Calculated properties

crystal & symmetry & system & theory & result \\
\hline
NNbO$_{2}$Sr & #46 & - & r²SCAN & largest purely electronic Pockels coefficient r$_{el}$ 2.08 pm/V \\
Bi$_{6}$MnSe$_{10}$ & #166 & - & r2SCAN+rVV10 and PBEsol+U & total (electronic + ionic) dielectric constant 53.2 \\
ZnInAlS4 & I-4 & - & r²SCAN & electron–LO-phonon coupling constant α$_{e}$ 0.763; electron polaron binding energy E$_{p}$ 29 meV; electron polaron mass 0.30 m0; effective LO phonon energy ħω_LO 38 meV \\
As$_{2}$NiZr$_{2}$ & #194 & free carriers (electrons) & HSE06+SOC & absolute Seebeck coefficient S(T = 900 K) at doping level N = 1e+18 cm⁻³ -32 μV/K; absolute Seebeck coefficient S(T = 900 K) at doping level N = 1e+19 cm⁻³ -33 μV/K; absolute Seebeck coefficient S(T = 900 K) at doping level N = 1e+20 cm⁻³ -34 μV/K; absolute Seebeck coefficient S(T = 900 K) at doping level N = 1e+21 cm⁻³ -44 μV/K \\